Calculated properties

defect chalcopyrite CdAl$_{2}$S$_{4}$ by PBEsol -> elastic constant C44 33.33 GPa, Poisson's ratio (Hill average) 0.270, longitudinal speed of sound in a polycrystal 4.724 km/s, transverse speed of sound in a polycrystal 2.654 km/s, elastic Debye temperature 313.3 K
CrAu$_{3}$ in Pm$\bar{3}$m, #221 by rMGGAC -> density of states within about 0.2 eV of the Fermi level 0.292 states/eV per atom, mean Fermi velocity 7.285 10⁵ m/s, spin polarisation near the Fermi level -22.53 %, largest spin moment on one atom 4.034 μB